Simulation summary

Task: estimate the PET-OMAD-S (machine-learned potential) result for HgSr₂AsSb (No. 36).
Answer: formation enthalpy -0.88 eV atom⁻¹

Q: What does MGGAC give for RbCoGaF6 (P-31m)?
A: The net spin moment is 0.36 μB per atom.

Q: What does rVV10 give for Te4As3PS2 (Cm) (remark: doubtful: the reference from which the result counts may be unsound)?
A: The formation enthalpy is -0.04 eV atom⁻¹.

Task: estimate the DFT (PBEsol) result for TiCrPd₄ intermetallic (No. 12) (remark: not the ground state).
Answer: average Cr-site bond length (12 nearest neighbors) 2.720 Å

Q: What does rVV10 give for C₈H₆N₂O₂Se₄ (No. 2) (remark: without LO-TO splitting)?
A: The highest phonon wavenumber at q = 0 (without LO–TO splitting) is 3059 cm^-1.

Task: estimate the rev-vdW-DF2 result for Ga₄In₂Te₅Se (No. 8).
Answer: average volume per atom 31.3 Å^3/atom

Task: estimate the DFT (PBEsol) result for Ba₃La₆CoRu₂ intermetallic (No. 162) (remark: without LO-TO splitting).
Answer: highest phonon wavenumber at q = 0 (without LO–TO splitting) 138 cm^-1

Q: What does PBEsol+DMFT give for MoCrPt6 (P4/mmm)?
A: The largest lasting magnetic moment of any d shell in the paramagnetic regime is 3.944 Bohr magnetons and the maximum short-time (τ = 0) d-shell moment is 4.093 Bohr magnetons.